DFT results

Q: What does r2SCAN+rVV10 give for ZnSc2O4 (Fd-3m, No. 227)?
A: The formation energy is -3.23 eV atom⁻¹.

Task: estimate the r²SCAN result for the (001) face of Y2Co2Si2C (C2/m, No. 12).
Answer: surface formation energy 1.35 J m-2

Q: What does r²SCAN give for RbLuW2O8 (P-3m1, No. 164)?
A: The magnetic moment is 0.00 Bohr magnetons per atom.

Q: What does r2SCAN+rVV10 give for interstitial aluminum in luzonite-type In0.75Ga0.25As (P-43m, No. 215)?
A: The binding energy (BE) of one additional Al atom is -2.97 eV, the voltage on addition of one Al atom is -0.99 V, the volume occupied by a single inserted Al atom is 33.0 Å3 and the Δμ_tot of the cell upon incorporation of a single Al atom is 0.00 Bohr magnetons.

Task: estimate the r²SCAN result for Tc as a dilute alloying solute in HfZr5N5 (C2/m, No. 12).
Answer: heat of solution of technetium on the zirconium sublattice 2.06 eV, heat of solution of technetium on the zirconium sublattice at the solubility limit 2.75 eV and change in supercell volume on replacing one zirconium atom with technetium -6.2 Å3

Task: estimate the r²SCAN result for ScZrMnCo3 (R3m, No. 160).
Answer: magnetic moment 0.87 Bohr magnetons per atom

Q: What does r²SCAN give for the (010) face of β-ZrSi (Cmcm, No. 63)?
A: The work function Φ is 4.50 eV.

Q: What does r²SCAN give for interstitial hydrogen in LaPd2Pt3 (P6/mmm, No. 191)?
A: The binding energy (BE) of one additional H atom is -0.31 eV, the volume occupied by a single inserted H atom is 3.6 Å3 and the Δμ_tot of the cell upon incorporation of a single H atom is 0.00 Bohr magnetons.

Q: What does r²SCAN give for Nb2Ge (I4/mcm)?
A: The B_0 is 189 GPa.

Q: What does HSE06 give for Ra3SiO (Pnma, No. 62)?
A: The formation energy is -1.05 eV atom⁻¹.

Q: What does PBEsol give for Sr3Au4Al4 (I-43m)?
A: The formation energy is -0.63 eV atom⁻¹.

Task: estimate the r²SCAN result for the (100) face of Ba3SbN (Pnma, No. 62).
Answer: valence band maximum below the vacuum level 1.48 eV